Simulation summary

r2SCAN gives YGa3O6 [P21/c] a volume of 11.9 Å3/atom. r2SCAN predicts that MgTaO [P-3m1] has a volume of 13.1 Å3/atom. r2SCAN predicts that Ba3SiB4F22 [P1, triclinic] has a volume of 12.8 Å3/atom. r2SCAN predicts that FeSi3 [Pbam, orthorhombic] has a volume of 13.3 Å3/atom. r2SCAN predicts that Cu2Hf [Cmme, orthorhombic] (treated as non-magnetic) has a volume of 14.9 Å3/atom. r2SCAN gives Pt3PaB2 [Cmmm, orthorhombic] a volume of 14.3 Å3/atom. r2SCAN+rVV10 gives MoO5Se [P-1, triclinic] a volume of 14.4 Å3/atom. r2SCAN predicts that HfMnZn2 [P63/mmc] has a volume of 15.8 Å3/atom. r2SCAN predicts that Sr5BaAs3 [Cm, monoclinic] has a volume of 44.6 Å3/atom. r2SCAN+rVV10 gives WNa4Se4S [P21/c, monoclinic] a volume of 27.7 Å3/atom. r2SCAN predicts that GaPd2Mn3 [C2/m, monoclinic] has a volume of 15.0 Å3/atom. r2SCAN predicts that Cr5B4 [Cmcm, orthorhombic] has a volume of 8.9 Å3/atom. r2SCAN gives In2RhCo3Ti2 [P-4m2, tetragonal] a volume of 14.5 Å3/atom. r2SCAN+rVV10 predicts that Ti5As2 [Pmc21, orthorhombic] has a volume of 16.0 Å3/atom. r2SCAN gives NbSc3Ag6NdKO12 [P312, trigonal] a volume of 15.1 Å3/atom. r2SCAN predicts that W2Cr2N3 [P-3m1, trigonal] has a volume of 10.3 Å3/atom. r2SCAN predicts that Ti2Ba2Te5 [P21/m, monoclinic] has a volume of 34.9 Å3/atom. r2SCAN+U gives MnCuSiO4 [F222, orthorhombic] a volume of 10.8 Å3/atom. r2SCAN gives SiO [P21] a volume of 14.9 Å3/atom. r2SCAN gives InCuCa2 [Pnma, orthorhombic] a volume of 27.5 Å3/atom. r2SCAN+rVV10 predicts that InCu5Se4 [Pmc21, orthorhombic] has a volume of 19.4 Å3/atom. r2SCAN+rVV10 gives SnSrGe3 [R-3m, rhombohedral] a volume of 26.7 Å3/atom. r2SCAN+rVV10 gives SnRuSi2As5 [Pca21, orthorhombic] a volume of 20.6 Å3/atom. r2SCAN gives Ba2GaSe3 [C2] a volume of 32.1 Å3/atom.